Simulation summary

NbWTa2Si4 (Pmm2)
functional: DFT (PBEsol)
remark: doubtful: it relaxed to a cell whose proportions differ from the given one's by over 8%
density of states N(E) averaged over approximately E_F ± 0.2 eV: 0.417 states/eV per atom

Bi2GeS (I-42d), on the lattice of Tl2GeS
functional: HISS
density of states N(E) averaged over approximately E_F ± 0.2 eV: 0.404 states/eV per atom

PtCu3Ag2 (P-3m1)
functional: DFT (r2SCAN)
density of states N(E) averaged over approximately E_F ± 0.2 eV: 0.317 states/eV per atom

AlPbTe3 (P-31m)
functional: rVV10
density of states N(E) averaged over approximately E_F ± 0.2 eV: 0.753 states/eV per atom

Ta2WRu2 (I4mm), at the lattice parameters of Ta2WMo2
functional: mBEEF
density of states N(E) averaged over approximately E_F ± 0.2 eV: 1.294 states/eV per atom

Co7In (Fm-3m)
functional: DFT-LDA
density of states N(E) averaged over approximately E_F ± 0.2 eV: 1.595 states/eV per atom
spin polarization near E_F: -61.22 %
polycrystalline shear modulus in the Voigt-Reuss-Hill approximation: 91.88 GPa
Young's modulus (Voigt–Reuss–Hill average): 242.9 GPa
elastic modulus C11: 296.1 GPa
elastic modulus C12: 192.4 GPa

Ti3N2 (R3m), at the lattice parameters of Hf3N2
functional: AM05
density of states N(E) averaged over approximately E_F ± 0.2 eV: 0.882 states/eV per atom

Ni2AgGa2 (P-3m1)
functional: hybrid DFT (HSE06)
density of states N(E) averaged over approximately E_F ± 0.2 eV: 0.315 states/eV per atom

V3WAl2C2 (P3m1)
functional: AM05+SOC
density of states N(E) averaged over approximately E_F ± 0.2 eV: 0.545 states/eV per atom

Zr4AgGa (I422), -0.8% uniaxial strain along [100]
functional: HISS
density of states N(E) averaged over approximately E_F ± 0.2 eV: 0.763 states/eV per atom

Ni3Zn3Si (R-3m)
functional: rev-vdW-DF2
remark: doubtful
density of states N(E) averaged over approximately E_F ± 0.2 eV: 0.507 states/eV per atom

WMo2 (Fd-3m)
functional: DFT (PBEsol)
density of states N(E) averaged over approximately E_F ± 0.2 eV: 1.262 states/eV per atom